{"formula": "FeBi₂", "sg": "I4/mcm", "xc": "PET-OMat-S (machine-learned potential)", "elastic stiffness coefficient c44 [GPa]": 13.38, "Poisson's ratio from the Hill-averaged bulk and shear moduli": 0.384, "speed of sound (longitudinal, polycrystalline) [km s⁻¹]": 2.879, "isotropic aggregate VS [km s⁻¹]": 1.248, "θD^el [K]": 146.1}